First-principles data

1. ytterbium oxyselenide [P-3m1]: r2SCAN meta-GGA frequency of the lowest Γ-point optical mode (negative values denote imaginary frequencies) 93.31 cm-1
2. LuAuO<sub>2</sub> [P6<sub>3</sub>/mmc]: HSE06 hybrid DFT frequency of the lowest Γ-point optical mode (negative values denote imaginary frequencies) 26.54 cm-1
3. Sn<sub>2</sub>TiO<sub>4</sub> [P-3m1]: MACE-MPA-0 (machine-learned potential) frequency of the lowest Γ-point optical mode (negative values denote imaginary frequencies) -182.4 cm-1
4. BaMgInSn<sub>2</sub> [I-4m2]: SevenNet-0 (machine-learned potential) frequency of the lowest Γ-point optical mode (negative values denote imaginary frequencies) 19.77 cm-1
5. InGa<sub>5</sub>BAs<sub>7</sub> [R3m], +3% uniaxial strain along [0001], other dimensions held: DFT (PBEsol) frequency of the lowest Γ-point optical mode (negative values denote imaginary frequencies) 32.63 cm-1
6. HgZn2Te3 [P3m1], +1.2% shear strain between [1-100] and [11-20]: DFT (PBEsol) frequency of the lowest Γ-point optical mode (negative values denote imaginary frequencies) 23.13 cm-1
7. BaPtZnIn [R3m], +1.5% uniaxial strain along [0001], other dimensions held: DFT (PBEsol) frequency of the lowest Γ-point optical mode (negative values denote imaginary frequencies) 59.28 cm-1
8. Ta2VMo [Fm-3m]: BLYP frequency of the lowest Γ-point optical mode (negative values denote imaginary frequencies) 134.6 cm-1